Computed values

Calculations on the (110) surface plane of Mn₂AlSi (space group P4/mmm, No. 123) (film 4.1 angstroms in thickness) with DFT (LDA) yield a density of states within about 0.2 eV of the Fermi energy of 0.765 states/eV per atom, a spin polarisation of the electronic states near the Fermi level of -51.63 % and a largest atomic spin magnetic moment of 3.021 Bohr magnetons.
With N12, we obtain for the (100) surface of SrAuZnSi2 (space group I-4m2) (6.4 Å film) a density of states within about 0.2 eV of the Fermi energy of 0.424 states/eV per atom.
Calculations on the (112̄0) surface plane of Ba₂PtSi (space group R3m, No. 160) (film 8.6 angstroms in thickness) with DFT-r2SCAN yield a density of states within about 0.2 eV of the Fermi energy of 1.014 states/eV per atom.
Calculations on a 2D sheet of ZrTi₃Se₈ (space group R3̄m, No. 166) (1L nanosheet) with DFT (LDA) yield a density of states within about 0.2 eV of the Fermi energy of 0.174 states/eV per atom.
Calculations on the (100) surface plane of Hf₃CSb (space group Cmcm, No. 63) (film 3.5 angstroms in thickness) with rev-vdW-DF2 yield a density of states within about 0.2 eV of the Fermi energy of 0.819 states/eV per atom.
With r2SCAN+SOC, we obtain for the (11-20) surface of GeSi3C (space group R-3m) (3.6 Å film) (remark: doubtful) a density of states within about 0.2 eV of the Fermi energy of 0.458 states/eV per atom.
Calculations on the (001) surface plane of EuGa (space group C2/m, No. 12) (film 5.2 angstroms in thickness) with BEEF-vdW yield a density of states within about 0.2 eV of the Fermi energy of 1.129 states/eV per atom, a spin polarisation of the electronic states near the Fermi level of 17.19 % and a largest atomic spin magnetic moment of 6.693 Bohr magnetons.
Calculations on the (110) surface plane of Mg₅La₂Y (space group I4/mmm, No. 139) (film 12.9 angstroms in thickness) with DFT-r2SCAN yield a density of states within about 0.2 eV of the Fermi energy of 0.946 states/eV per atom.
With DFT-r2SCAN, we obtain for the (11-20) surface of Sc2C (space group P-3m1) (6.6 Å film) a density of states within about 0.2 eV of the Fermi energy of 0.557 states/eV per atom.
Calculations on the (101̄0) surface plane of Ru₃PtGa₄ (space group R3̄m, No. 166) (film 6.1 angstroms in thickness) with DFT-r2SCAN yield a density of states within about 0.2 eV of the Fermi energy of 0.717 states/eV per atom.
With HSE12s+SOC, we obtain for a 2D sheet of AgBrCl (space group P2₁/m, No. 11) (2-layer slab) a density of states within about 0.2 eV of the Fermi energy of 0.561 states/eV per atom.
Calculations on the (001) surface plane of Sc₃Te₄ (space group C2/m, No. 12) (film 18.8 angstroms in thickness) with DFT-r2SCAN yield a density of states within about 0.2 eV of the Fermi energy of 0.507 states/eV per atom.